We ran r2SCAN+D3(BJ)-ATM on FNa2NbO3 (I4mm) (remark: doubtful) and found that its electron effective mass m* is 0.46 mₑ.
We ran PBEsol on GeReSr (P4/nmm) and found that its N(E) within ~0.2 eV of EF is 1.082 states/eV per atom.
We ran TASK on AgRhS2 (R-3m) and found that its electron effective mass m* is 0.31 mₑ.
When Al4Co2Fe (I4/mmm) is calculated with PBEsol, the average volume per atom is 13 Å³ per atom.
We ran ωB97X on AsCsKMg2Sb (Imm2) and found that its theoretical bandgap is 5.2 eV.
We ran PBEsol on Zn2CdAl2 (I4/mmm) (remark: without LO-TO splitting) and found that its top zone-centre optical mode is 314 1/cm.
When AlGaIn2Sb4 (I-4) is calculated with r2SCAN, the frequency of the lowest Γ-point optical mode (negative values denote imaginary frequencies) is 49.23 1/cm, the orientation-averaged phonon thermal conductivity at room temperature is 14.38 W/mK, the κL perpendicular to c at room temperature is 14.88 W/mK, the lattice thermal conductivity parallel to c (300 K) is 13.38 W/mK and the average κL at room temperature (isotopically pure) is 14.47 W/mK.
When Nb5Ni (P4/mmm) is calculated with LDA, the theoretical bandgap is 0.0 eV.
When In4Se3 (R-3m) is calculated with r2SCAN, the density is 6.287 g/cm³, the nearest-neighbor distance averaged over all atoms is 2.886 Å, the unit-cell edge length a is 4.117 Å, the cell parameter along the c axis is 37.58 Å and the average Se-site bond length (6 nearest neighbors) is 2.947 Å.
We ran optPBE-vdW on Hf2N (R-3m) and found that its enthalpy of formation is -1.2 eV atom⁻¹.
We ran r2SCAN on CaGaPt2Sr (Imm2) (-1% isotropic strain within the (010) plane) and found that its frequency of the lowest Γ-point optical mode (negative values denote imaginary frequencies) is 86.33 1/cm.
We ran TASK on RbTlI2 (R3m) and found that its theoretical bandgap is 4.9 eV.
We ran PBEsol on pseudobrookite O5Sc2Ti and found that its bulk modulus B is 173 GPa.
When Y3RuZn2 (P4/mmm) is calculated with HSE06, the bulk modulus B is 75 GPa.
When Ga4AsSb3 (Amm2) is calculated with r2SCAN, the average volume per atom is 27 Å³ per atom.
We ran r2SCAN on CdMgMoO6Sr (F-43m) (remark: without LO-TO splitting) and found that its top zone-centre optical mode is 868 1/cm.
When ordered Ta0.4Nb0.6N (P-6m2) is calculated with LDA (remark: doubtful: it includes the strain energy of another functional's geometry), the enthalpy of formation is -1.6 eV atom⁻¹.
We ran PBEsol on AuCdNi2 (P4/mmm) (+1% uniaxial strain parallel to [100]) (remark: without LO-TO splitting) and found that its top zone-centre optical mode is 229 1/cm.
When Fe3MnTa2 (R-3m) is calculated with r2SCAN+rVV10, the average volume per atom is 13 Å³ per atom.
We ran HSE06 on KNbO6Y2 (C2/m) (keeping the KLa2NbO6 lattice) and found that its frequency of the lowest Γ-point optical mode (negative values denote imaginary frequencies) is -60.66 1/cm.
When HfO4Si (I4_1/amd) (-1% isotropic strain within the (110) plane) is calculated with SevenNet-l3i5 (machine-learned potential), the frequency of the lowest Γ-point optical mode (negative values denote imaginary frequencies) is 137.1 1/cm.
We ran LDA on Ti2WAl3 (P2/m) and found that its N(E) within ~0.4 eV of EF is 0.625 states/eV per atom.
We ran vdW-DF-cx on Hg3Mg2STe4 (R3m) and found that its average volume per atom is 33 Å³ per atom.
We ran rVV10 on MgNbVO2F8 (Cm) and found that its modulus of rigidity (Hill average) is 9.02 GPa, its Young's modulus (Voigt–Reuss–Hill average) is 24.13 GPa, its maximum zone-centre phonon frequency ω_max of the modelled cell is 1065 1/cm, its MgV2O2F8–MgNb2O2F8 mixing energy (C2/m endmembers as reference) is 2.540 meV per atom and its Poisson's ratio (Voigt–Reuss–Hill average) is 0.337.